Simulation summary

## free-standing HfO$_{2}$ slab (parent phase: polar orthorhombic Pca21, orientation: (111), cation layers: 5), P$_{s}$ along c, 1 × (OH⁻ on the + face, H⁺ on the − face) adsorbed per cell of area 45 Å²
r²SCAN+rVV10 results
remark: not checked against measurements
mean bond length of O bound to 2 cations (at the polarization's negative face): 2.00 Å
mean Bader charge of O bound to 2 cations (at the polarization's negative face): -1.28 e
mean bond length of O bound to 3 cations (at the polarization's negative face): 2.14 Å
mean Bader charge of O bound to 3 cations (at the polarization's negative face): -1.33 e
mean bond length of O bound to 4 cations (at the polarization's negative face): 2.17 Å
mean Bader charge of O bound to 4 cations (at the polarization's negative face): -1.33 e

## free-standing Hf$_{0.5}$Zr$_{0.5}$O$_{2}$ slab (parent phase: monoclinic P21/c, orientation: (011), cation layers: 3), alternating Hf and Zr planes, bare surfaces
r²SCAN+rVV10 results
remark: not checked against measurements
mean bond length of O bound to 2 cations (at the face with the lower vacuum level): 1.99 Å
mean Bader charge of O bound to 2 cations (at the face with the lower vacuum level): -1.25 e
mean bond length of O bound to 3 cations (at the face with the lower vacuum level): 2.17 Å
mean Bader charge of O bound to 3 cations (at the face with the lower vacuum level): -1.33 e

## nonpolar o-phase (Pbcn) ZrO$_{2}$ (011) film with 5 layers of metal ions and vacuum on both sides, pristine surface, indexed using lattice parameters 5.0, 5.6 and 5.2 Å
r²SCAN+rVV10 results
remark: not checked against measurements; the Pbcn crystal isn't quite a minimum; it may have no barrier to the lower form; only metastable
mean bond length of O bound to 2 cations (at the surface): 2.00 Å
mean Bader charge of O bound to 2 cations (at the surface): -1.28 e
mean bond length of O bound to 3 cations (at the surface): 2.11 Å
mean Bader charge of O bound to 3 cations (at the surface): -1.31 e